{"compound": "La2InGa", "space_group": "P4/mmm", "system": "(110) surface, 8.0 Å film", "method": "MS-PBEl", "work function [eV]": 3.22}
{"compound": "BaCu2Si", "space_group": "Pmmn, No. 59", "system": "neutral Cu_i center, 32-atom supercell", "method": "r²SCAN", "density of states within about 0.4 eV of the Fermi energy [states/eV per atom]": 0.398}
{"compound": "LaFe2C2", "space_group": "Fddd, No. 70", "system": "(010) facet, d_slab = 8.5 Å", "method": "r²SCAN", "density of states within about 0.2 eV of the Fermi energy [states/eV per atom]": 0.474}
{"compound": "cesium hexachlorocerate(IV)", "space_group": "Fm-3m, No. 225", "system": "(111) facet, d_slab = 6.1 Å", "method": "r²SCAN", "IP [eV]": 7.36}
{"compound": "FePt3Au2", "space_group": "C2/m", "method": "PBEsol+DMFT", "largest long-lived d-shell local moment in the paramagnetic state [μB]": 2.853, "instantaneous d-shell moment (maximum over sites) [μB]": 2.969}
{"compound": "Hf2TaAu", "space_group": "P4/mmm, No. 123", "system": "neutral v_Ta center, 32-atom supercell, elemental reference states", "method": "PBEsol", "remark": "doubtful: it relaxed to a cell whose proportions differ from the given one's by over 8%", "defect formation enthalpy ΔH_f [eV]": 1.81}
{"compound": "TiTa2W8", "system": "(001) surface slab, film thickness ~14 Å, plane indexed on the ordered lattice", "method": "v2-sregTM", "density of states within about 0.2 eV of the Fermi energy [states/eV per atom]": 0.756}
{"compound": "Sr2AsI", "space_group": "R-3m, No. 166", "system": "(11-20) facet, d_slab = 13.7 Å", "method": "HSE06", "computed band gap E_g [eV]": 1.71}
{"compound": "Nb2C", "space_group": "P-3m1", "system": "Al substituting for Nb, 1 in 18", "method": "HSE03", "density of states within about 0.4 eV of the Fermi energy [states/eV per atom]": 0.333}
{"compound": "Cu2ZnSnSeTe3", "space_group": "Cm", "method": "r²SCAN", "lattice constant a [angstrom]": 8.490, "unit cell dimension b [angstrom]": 8.530, "unit-cell edge length c [angstrom]": 7.351}
{"compound": "Pd3PtSi8", "space_group": "C2/m, No. 12", "method": "AM05", "remark": "doubtful: it includes the strain energy of another functional's geometry", "heat of formation [eV per atom]": -0.36}
{"compound": "Zn6S5Se", "space_group": "P1, No. 1", "system": "neutral v_Zn center (site 3 of 6), 36-atom supercell, elemental reference states", "method": "r2SCAN+SOC", "remark": "doubtful: it includes the strain energy of another functional's geometry", "defect formation enthalpy ΔH_f [eV]": 4.60}
{"compound": "ScAgGa", "space_group": "P-62m, No. 189", "system": "(10-10) facet, d_slab = 19.2 Å", "method": "r²SCAN", "surface formation energy [J m-2]": 1.44}
{"compound": "LaLu2AlO6", "space_group": "Pmn21", "method": "PBEsol", "minimum optical phonon frequency ω_min at the Γ point (imaginary modes negative) [cm-1]": -56.61}
{"compound": "V3Ir", "space_group": "Fm-3m, No. 225", "method": "MACE-MPA-0 (machine-learned potential)", "heat of formation [eV per atom]": -0.39}
{"compound": "Ba3Al2Ge2", "space_group": "Immm, No. 71", "system": "(100) facet, d_slab = 10.8 Å", "method": "PBEsol", "surface formation energy [J m-2]": 0.85}